Simulation summary

compound, symmetry, functional, lowering of the cohesive energy by diffusion Monte Carlo [eV per atom]
HSSc, "P-6m2, no. 187", "derived from diffusion Monte Carlo on cohesion (with LDA's fixed nodes, against r2SCAN+rVV10)", 0.22
beta-trilithium antimonide, -, "derived from diffusion Monte Carlo on cohesion (with LDA's fixed nodes, against r2SCAN+rVV10)", 0.07